Calculated properties

* low-density amorphous InGaZnO4 (4.75 g/cm³), O atom (bonded to 2 Ga and 1 Zn at 1.82 to 2.00 Å), melt-quench model no. 8, without defects: r2SCAN (remark: such values missed their lab check; a learned potential made the glass) ¹⁷O quadrupole coupling C_Q (eQV_zz/h) 4.97 MHz, asymmetry parameter of the nuclear quadrupole interaction 0.87
* amorphous In-Zn oxide (In:Zn = 1:1), O atom (bonded to 4 In; 3.18 Å from the defect) at interstitial H (charge +1; as a hydroxyl; nearest metals In at 2.6 Å, Zn at 2.6 Å, In at 2.7 Å, In at 2.9 Å and In at 3.0 Å): LAK on r2SCAN geometries (remark: such values missed their lab check; a learned potential made the glass; includes a lasting rearrangement of the glass) ¹⁷O quadrupole coupling C_Q (eQV_zz/h) 0.80 MHz
* amorphous multicomponent oxide with In, Ga and Zn cations in a mole ratio of 1:4:1, O atom (bonded to 1 In and 2 Ga; 2.79 Å from the defect) at an O vacancy (charge +2; the missing O was bonded to 1 In and 2 Ga; nearest metals In at 2.2 Å, Ga at 2.7 Å, Ga at 2.8 Å, In at 3.3 Å and Ga at 3.5 Å): HSE06 on r2SCAN geometries (remark: such values missed their lab check; a learned potential made the glass; the sign means little, as η is near 1) ¹⁷O quadrupole coupling C_Q (eQV_zz/h) -5.22 MHz
* amorphous multicomponent oxide with In, Ga and Zn cations in a mole ratio of 2:1:2, O atom (bonded to 3 In and 1 Ga; 3.19 Å from the defect) at an O vacancy (charge +2; the missing O was bonded to 3 In and 1 Zn; nearest metals In at 2.1 Å, Zn at 2.1 Å, In at 2.3 Å, In at 2.7 Å and In at 3.3 Å): HSE06 on r2SCAN geometries (remark: such values missed their lab check; a learned potential made the glass) ¹⁷O quadrupole coupling C_Q (eQV_zz/h) -4.45 MHz
* amorphous Ga-Zn oxide (Ga:Zn = 1:1), O atom (neighbours Ga at 1.85 Å (which has 4 O), Ga at 1.87 Å (3 O), Zn at 1.95 Å (4 O); 1.81 Å from the defect) at an O vacancy holding one H (charge -1; as H on metal; the missing O was bonded to 2 Ga and 1 Zn; nearest metals Ga at 1.9 Å, Zn at 1.9 Å, Ga at 2.4 Å, Zn at 3.2 Å and Ga at 3.3 Å): HSE06 on r2SCAN geometries (remark: such values missed their lab check; a learned potential made the glass; metals trap two of the electrons, and in HSE06 such forms are almost never as stable as charge +1) ¹⁷O quadrupole coupling C_Q (eQV_zz/h) 5.42 MHz, asymmetry parameter of the nuclear quadrupole interaction 0.35
* amorphous ternary oxide containing indium and gallium in a mole ratio of 3 to 1, O atom (bonded to 2 In and 1 Ga; 3.52 Å from the defect) at an O vacancy holding two H (charge 0; as two H on metals; the missing O was bonded to 2 In and 2 Ga; nearest metals Ga at 2.1 Å, In at 2.1 Å, Ga at 2.2 Å, In at 2.5 Å and Ga at 3.3 Å): r2SCAN (remark: such values missed their lab check; a learned potential made the glass) ¹⁷O quadrupole coupling C_Q (eQV_zz/h) 4.44 MHz, asymmetry parameter of the nuclear quadrupole interaction 0.86
* amorphous multicomponent oxide with In, Ga and Zn cations in a mole ratio of 2:1:1, O atom (bonded to 3 In and 1 Ga at 1.97 to 2.17 Å), melt-quench model no. 2, without defects: LAK on r2SCAN geometries (remark: such values missed their lab check; a learned potential made the glass) ¹⁷O quadrupole coupling C_Q (eQV_zz/h) 2.54 MHz
* amorphous multicomponent oxide with In, Ga and Zn cations in a mole ratio of 3:1:1, O atom (bonded to 2 In and 1 Zn; 3.11 Å from the defect) at interstitial H (charge -1; as a hydroxyl; nearest metals Ga at 2.4 Å, Zn at 2.7 Å, Ga at 2.8 Å, Zn at 2.8 Å and Zn at 3.0 Å): HSE06 on r2SCAN geometries (remark: such values missed their lab check; a learned potential made the glass; it may ionize in a larger cell; metals trap two of the electrons, and in HSE06 such forms are almost never as stable as charge +1; includes a lasting rearrangement of the glass) ¹⁷O quadrupole coupling C_Q (eQV_zz/h) 4.98 MHz
* amorphous multicomponent oxide with In, Ga and Zn cations in a mole ratio of 1:3:6, O atom (bonded to 2 Ga and 1 Zn; to 2 Ga and 2 Zn without the defect; 2.68 Å from the defect) at an O vacancy (charge +2; the missing O was bonded to 1 In, 1 Ga and 1 Zn; nearest metals Ga at 2.3 Å, Zn at 2.4 Å, In at 2.5 Å, Ga at 2.7 Å and Zn at 3.2 Å): LAK on r2SCAN geometries (remark: such values missed their lab check; a learned potential made the glass) ¹⁷O quadrupole coupling C_Q (eQV_zz/h) 4.94 MHz
* amorphous multicomponent oxide with In, Ga and Zn cations in a mole ratio of 4:1:1, O atom (bonded to 3 In and 1 Zn; 2.65 Å from the defect) at interstitial H (charge -1; as H on metal; nearest metals In at 1.8 Å, Zn at 2.1 Å, In at 2.6 Å, Zn at 2.8 Å and In at 3.0 Å): LAK on r2SCAN geometries (remark: such values missed their lab check; a learned potential made the glass; usually not the lowest form at this charge) ¹⁷O quadrupole coupling C_Q (eQV_zz/h) 1.91 MHz
* amorphous multicomponent oxide with In, Ga and Zn cations in a mole ratio of 2:2:1, O atom (bonded to 1 In, 1 Ga and 2 Zn; 3.70 Å from the defect) at interstitial H (charge -1; as a hydroxyl; nearest metals Zn at 2.4 Å, In at 2.7 Å, In at 2.8 Å, Ga at 2.9 Å and In at 3.1 Å): HSE06 on r2SCAN geometries (remark: such values missed their lab check; a learned potential made the glass; metals trap two of the electrons, and in HSE06 such forms are almost never as stable as charge +1) ¹⁷O quadrupole coupling C_Q (eQV_zz/h) 4.01 MHz
* amorphous multicomponent oxide with In, Ga and Zn cations in a mole ratio of 1:1:4, O atom (bonded to 2 Ga and 1 Zn; 3.65 Å from the defect) at interstitial H (charge -1; as H on metal; nearest metals Ga at 1.5 Å, In at 2.3 Å, Zn at 2.5 Å, Zn at 2.5 Å and Zn at 3.1 Å): LAK on r2SCAN geometries (remark: such values missed their lab check; a learned potential made the glass; usually not the lowest form at this charge; includes a lasting rearrangement of the glass) ¹⁷O quadrupole coupling C_Q (eQV_zz/h) 4.99 MHz
* amorphous multicomponent oxide with In, Ga and Zn cations in a mole ratio of 1:1:2, O atom (bonded to 1 Ga and 2 Zn; 3.05 Å from the defect) at an O vacancy holding one H (charge +1; as H on metal; the missing O was bonded to 2 In and 2 Zn; nearest metals Zn at 1.9 Å, In at 2.1 Å, In at 2.5 Å, Zn at 3.0 Å and Ga at 3.4 Å): r2SCAN (remark: such values missed their lab check; a learned potential made the glass) ¹⁷O quadrupole coupling C_Q (eQV_zz/h) 5.16 MHz, asymmetry parameter of the nuclear quadrupole interaction 0.45
* amorphous multicomponent oxide with In, Ga and Zn cations in a mole ratio of 5:1:6, O atom (bonded to 1 In, 1 Ga and 1 Zn; 2.83 Å from the defect) at an O vacancy holding one H (charge +1; as H on metal; the missing O was bonded to 1 In, 1 Ga and 2 Zn; nearest metals Zn at 1.9 Å, In at 2.0 Å, Ga at 2.9 Å, Zn at 3.5 Å and Zn at 3.6 Å): r2SCAN (remark: such values missed their lab check; a learned potential made the glass; includes a lasting rearrangement of the glass) ¹⁷O quadrupole coupling C_Q (eQV_zz/h) 3.34 MHz, asymmetry parameter of the nuclear quadrupole interaction 0.47
* amorphous ternary oxide containing gallium and zinc in a mole ratio of 1 to 2, O atom (bonded to 1 Ga and 2 Zn; 3.21 Å from the defect) at an O vacancy (charge +2; the missing O was bonded to 4 Zn; nearest metals Zn at 2.1 Å, Zn at 2.4 Å, Zn at 2.5 Å, Zn at 2.9 Å and Ga at 3.0 Å): HSE06 on r2SCAN geometries (remark: such values missed their lab check; a learned potential made the glass; includes a lasting rearrangement of the glass) ¹⁷O quadrupole coupling C_Q (eQV_zz/h) 5.12 MHz
* amorphous ternary oxide containing gallium and zinc in a mole ratio of 5 to 1, O atom (bonded to 3 Ga; 3.98 Å from the defect) at interstitial H (charge +1; as a hydroxyl; nearest metals Ga at 2.3 Å, Ga at 2.4 Å, Zn at 2.4 Å, Ga at 2.7 Å and Ga at 2.8 Å): HSE06 on r2SCAN geometries (remark: such values missed their lab check; a learned potential made the glass) ¹⁷O quadrupole coupling C_Q (eQV_zz/h) 5.84 MHz
* a-Ga2O3, O atom (bonded to 3 Ga; 3.92 Å from the defect) at an O vacancy (charge 0; the missing O was bonded to 4 Ga; nearest metals Ga at 1.4 Å, Ga at 2.0 Å, Ga at 2.1 Å, Ga at 2.2 Å and Ga at 3.4 Å): HSE06 on r2SCAN geometries (remark: such values missed their lab check; a learned potential made the glass) ¹⁷O quadrupole coupling C_Q (eQV_zz/h) 6.97 MHz
* amorphous ternary oxide containing indium and zinc in a mole ratio of 5 to 1, O atom (of a hydroxyl; neighbours In at 2.14 Å (which has 5 O), Zn at 2.46 Å (5 O), In at 2.48 Å (6 O), In at 2.52 Å (6 O); H at 1.012 Å; 1.01 Å from the defect) at interstitial H (charge -1; as a hydroxyl; nearest metals In at 2.6 Å, In at 2.7 Å, In at 2.8 Å, In at 2.9 Å and In at 2.9 Å): HSE06 on r2SCAN geometries (remark: such values missed their lab check; a learned potential made the glass; it may ionize in a larger cell; metals trap two of the electrons, and in HSE06 such forms are almost never as stable as charge +1; includes a lasting rearrangement of the glass) ¹⁷O quadrupole coupling C_Q (eQV_zz/h) -4.06 MHz, asymmetry parameter of the nuclear quadrupole interaction 0.39
* amorphous In-Ga oxide (In:Ga = 1:1), O atom (bonded to 3 In and 1 Ga at 1.91 to 2.44 Å), defect-free, quenched sample 1: r2SCAN with semicore states (remark: such values missed their lab check; a learned potential made the glass) ¹⁷O quadrupole coupling C_Q (eQV_zz/h) -2.00 MHz
* amorphous ternary oxide containing indium and zinc in a mole ratio of 2 to 1, O atom (bonded to 3 In; 3.47 Å from the defect) at interstitial H (charge -1; as H on metal; nearest metals In at 1.9 Å, In at 1.9 Å, In at 3.0 Å, In at 3.1 Å and In at 3.4 Å): HSE06 on r2SCAN geometries (remark: such values missed their lab check; a learned potential made the glass; the structure isn't a minimum in HSE06; usually not the lowest form at this charge) ¹⁷O quadrupole coupling C_Q (eQV_zz/h) 5.74 MHz
* amorphous multicomponent oxide with In, Ga and Zn cations in a mole ratio of 2:3:1, O atom (bonded to 1 In and 2 Ga; 3.20 Å from the defect) at an O vacancy holding one H (charge +1; as H on metal; the missing O was bonded to 2 In and 1 Ga; nearest metals Ga at 1.7 Å, In at 2.1 Å, In at 3.3 Å, In at 3.5 Å and Ga at 3.6 Å): LAK on r2SCAN geometries (remark: such values missed their lab check; a learned potential made the glass) ¹⁷O quadrupole coupling C_Q (eQV_zz/h) 5.96 MHz
* amorphous In-Ga oxide (In:Ga = 1:2), O atom (bonded to 1 In and 2 Ga at 1.82 to 2.12 Å), defect-free, quenched sample 2: HSE06 on r2SCAN geometries (remark: such values missed their lab check; a learned potential made the glass) ¹⁷O quadrupole coupling C_Q (eQV_zz/h) 5.30 MHz
* amorphous ternary oxide containing indium and zinc in a mole ratio of 1 to 3, O atom (bonded to 3 In and 1 Zn; 3.17 Å from the defect) at an O vacancy holding two H (charge 0; as two H on metals; the missing O was bonded to 3 In and 1 Zn; nearest metals In at 2.1 Å, Zn at 2.1 Å, In at 2.2 Å, In at 2.6 Å and Zn at 2.9 Å): r2SCAN (remark: such values missed their lab check; a learned potential made the glass) ¹⁷O quadrupole coupling C_Q (eQV_zz/h) -1.58 MHz, asymmetry parameter of the nuclear quadrupole interaction 0.70
* amorphous multicomponent oxide with In, Ga and Zn cations in a mole ratio of 1:3:2, O atom (bonded to 2 Ga and 2 Zn; 2.77 Å from the defect) at an O vacancy holding one H (charge -1; as H on metal; the missing O was bonded to 1 In and 2 Ga; nearest metals Ga at 1.8 Å, Ga at 2.0 Å, Ga at 2.8 Å, In at 3.0 Å and Zn at 3.3 Å): r2SCAN (remark: such values missed their lab check; a learned potential made the glass; metals trap two of the electrons, and in HSE06 such forms are almost never as stable as charge +1; includes a lasting rearrangement of the glass) ¹⁷O quadrupole coupling C_Q (eQV_zz/h) 3.47 MHz, asymmetry parameter of the nuclear quadrupole interaction 0.51